DFT results

otherwise H-passivated C(110) diamond surface, reaction BH3(g) → BH2* + H* (dissociative adsorption) at two bonded surface atoms (bare C and bare C), cell cross-section 1.07 nm² parallel to the surface / r²SCAN+rVV10 / product-state bond length of the newly formed B–C bond 1.58 Å / product-state bond length of the newly formed H–C bond 1.09 Å